Simulation summary

MACE-MPA-0 (machine-learned potential) predicts that the neutral V(S) defect in trigonal ordered MoS0.5Se1.5 (P3m1, trigonal) (-1% biaxial (0001) strain, 24-atom supercell, elemental reference states) (remark: doubtful: it includes the strain energy of another functional's geometry) has an E_f of 2.54 eV. PET-OMat-S+D3(BJ) (machine-learned potential) gives monoclinic CsGaSTe (Cc, monoclinic) a V/N of 35.5 Å3/atom. PBE+D3(BJ) gives the neutral F(i) defect in hexagonal ordered GaSe0.5S0.5 (P-6m2, hexagonal) (32-atom host supercell) a largest displacement magnitude among host-lattice atoms of 0.066 Å. PBE+D3(BJ) gives a 2D slab of orthorhombic AsBr2ClSb2 (Pmn2_1, orthorhombic) (2 layers thick) (remark: doubtful: the cells may differ in a second way, such as a distortion that only some of them made, so their differences needn't come from the stated change) an electron affinity (EA) of 4.39 eV. GGA-PBE gives rhombohedral Al2O6ScY (R32, rhombohedral) an average high-frequency dielectric constant of 4.444, a direction-averaged n(0) of 2.108 and a Δn (ne − no) of -0.060. GGA-PBE gives a (110) slab of cubic AlSb (F-43m, cubic) (t_film = 6.5 Å) (remark: doubtful: it includes the strain energy of another functional's geometry) a surface energy γ of 0.57 J/m2. PBE+D3(BJ) gives a 2D slab of monoclinic Mo2STe7W2 (Pm, monoclinic) (number of layers: 1) a N(E) within ~0.2 eV of EF of 0.301 states/eV per atom. GGA-PBEsol gives the neutral V(H) defect in rock-salt HNi (32-atom host supercell) an average outward breathing displacement of the defect's nearest neighbours of -0.016 Å and a largest displacement magnitude among host-lattice atoms of 0.018 Å.